DD-PBE0 on HSE06 geometries run on diamond cubic silicon (Fd-3m, no. 227), gallium–chromium defect pair (Ga_Si–Cr_i), charge +1, spin 2, about Cs symmetry, nucleus: Si with 3 Si at 2.34 to 2.39 Å, 1 Ga at 2.45 Å and 1 Cr at 2.76 Å, 2.76 Å from the atom with the most spin finished: net spin on the atom (in its Voronoi cell) = 0.068 electrons
r²SCAN on HSE06 geometries run on monoclinic HfO2 (P21/c), In on Hf's site next to Ta on Hf's site, charge -1, spin 1/2, about C1 symmetry, nucleus: Hf with 7 O at 2.04 to 2.24 Å, 3.41 Å from the atom with the most spin finished: net spin on the atom (in its Voronoi cell) = 0.011 electrons
PBEsol on HSE06 geometries run on 4H-silicon carbide, rhenium atom occupying a silicon lattice site (ReSi), 4H polytype, charge +2, spin 1/2, on the quasi-cubic site of Si, about C1 symmetry, nucleus: Re with 4 C at 1.94 to 1.95 Å, part of the defect and with the most spin finished: net spin on the atom (in its Voronoi cell) = 0.599 electrons